DFT results

Task: estimate the PBEsol on HSE06 geometries result for C on O's site next to Zr on Hf's site in monoclinic HfO2 [P21/c] (charge +1, spin 1/2, on the O site with 3 Hf at a mean 2.08 Å, about C1 symmetry, nucleus: Hf with 7 O at 2.04 to 2.24 Å, 3.14 Å from the atom with the most spin).
Answer: net spin on the atom (in its Voronoi cell) 0.012 electrons

Task: estimate the DD-PBE0 on HSE06 geometries result for F on the O site next to Y on the Hf site (FO–YHf) in hafnon (hafnium silicate) (charge -1, spin 1/2, about Cs symmetry, nucleus: Hf with 7 O at 2.10 to 2.23 Å and 1 F at 2.34 Å, 3.3 Å from the atom with the most spin) (remark: this charge is never the stable one).
Answer: net spin on the atom (in its Voronoi cell) 0.015 electrons

Q: What does HSE06 give for Hf on the La site next to Sr on the La site (HfLa–SrLa) in hexagonal lanthanum oxide [P-3m1, trigonal] (charge +1, spin 1/2, about C1 symmetry, nucleus: La with 8 O at 2.34 to 2.86 Å, 2.81 Å from the atom with the most spin) (remark: a lower, rearranged state exists)?
A: The net spin on the atom (in its Voronoi cell) is -0.006 electrons, the net p spin on the atom (in its PAW sphere) is -0.001 electrons, the net d spin on the atom (in its PAW sphere) is -0.002 electrons and the net f spin on the atom (in its PAW sphere) is -0.001 electrons.

Q: What does DD-PBE0 on HSE06 geometries give for a P antisite on the Ga site (PGa) in zinc-blende gallium phosphide [F-43m, cubic] (charge +1, spin 1/2, about C3v symmetry, nucleus: Ga with 4 P at 2.34 to 2.36 Å, 2.34 Å from the atom with the most spin, mean of 3 alike)?
A: The net spin on the atom (in its Voronoi cell) is 0.013 electrons.

Task: estimate the r2SCAN on HSE06 geometries result for a C antisite on the Si site next to Sc on the Si site (CSi–ScSi) in 4H-silicon carbide (4H polytype, charge 0, spin 1/2, on the hexagonal site of Si and the quasi-cubic site of Si, about Cs symmetry, nucleus: Si with 4 C at 1.87 to 1.89 Å, 1.87 Å from the atom with the most spin).
Answer: net spin on the atom (in its Voronoi cell) 0.003 electrons

Q: What does HSE06 give for Rh on the Al site (RhAl) in alpha-alumina (charge +1, spin 1/2, about C1 symmetry, nucleus: Rh with 6 O at 1.94 to 1.98 Å, part of the defect and with the most spin)?
A: The net spin on the atom (in its Voronoi cell) is 0.729 electrons, the net s spin on the atom (in its PAW sphere) is 0.003 electrons, the net p spin on the atom (in its PAW sphere) is 0.004 electrons and the net d spin on the atom (in its PAW sphere) is 0.715 electrons.

Task: estimate the DD-PBE0 on HSE06 geometries result for Ta on the Al site (TaAl) in wurtzite aluminum nitride (charge -1, spin 3/2, about Cs symmetry, nucleus: Al with 4 N at 1.85 to 1.91 Å, 5.25 Å from the atom with the most spin) (remark: sensitive to the k-mesh).
Answer: net spin on the atom (in its Voronoi cell) 0.014 electrons

Task: estimate the HSE06 result for F on the O site next to Si on the Hf site (FO–SiHf) in HZO [Pc, monoclinic] (polar orthorhombic phase, Hf and Zr in alternate (001) planes, charge 0, spin 1/2, on the O site with 2 Hf and 1 Zr at a mean 2.11 Å, about C1 symmetry, nucleus: Si with 3 O at 1.68 to 1.72 Å, part of the defect and with the most spin) (remark: this charge is never the stable one).
Answer: net spin on the atom (in its Voronoi cell) 0.598 electrons, net s spin on the atom (in its PAW sphere) 0.175 electrons, net p spin on the atom (in its PAW sphere) 0.166 electrons and net d spin on the atom (in its PAW sphere) 0.014 electrons

Task: estimate the r2SCAN on HSE06 geometries result for Bi on the Y site (BiY) in bixbyite yttrium oxide (charge -1, spin 1/2, on the Y site with 6 O at a mean 2.28 Å, about C3 symmetry, nucleus: Y with 6 O at 2.24 to 2.34 Å, 3.74 Å from the atom with the most spin, mean of 3 alike) (remark: this charge is never the stable one).
Answer: net spin on the atom (in its Voronoi cell) 0.027 electrons

Q: What does r2SCAN on HSE06 geometries give for Ga on the Zr site next to Hf on the Zr site (GaZr–HfZr) in baddeleyite (zirconia) (charge 0, spin 1/2, about C1 symmetry, nucleus: O with 3 Zr at 2.05 to 2.21 Å, 2.72 Å from the atom with the most spin) (remark: a lower, rearranged state exists)?
A: The net spin on the atom (in its Voronoi cell) is 0.066 electrons.

Task: estimate the r2SCAN on HSE06 geometries result for Hg on the Si site (HgSi) in beta-silicon nitride [P63/m, hexagonal] (charge +1, spin 3/2, about C1 symmetry, nucleus: Si with 4 N at 1.71 to 1.74 Å, 1.74 Å from the atom with the most spin, the lower in isotropic coupling's size of 2 such) (remark: the ground state is unsure).
Answer: net spin on the atom (in its Voronoi cell) 0.002 electrons

Q: What does HSE06 give for Au on a lattice site next to S on a lattice site (AuSi–SSi) in diamond cubic silicon (charge +1, spin 1, about C3v symmetry, nucleus: Si with 4 Si at 2.33 to 2.36 Å, 3.81 Å from the atom with the most spin, mean of 3 alike) (remark: the ground state is unsure)?
A: The net spin on the atom (in its Voronoi cell) is 0.006 electrons, the net s spin on the atom (in its PAW sphere) is -0.001 electrons, the net p spin on the atom (in its PAW sphere) is -0.001 electrons and the net d spin on the atom (in its PAW sphere) is 0.002 electrons.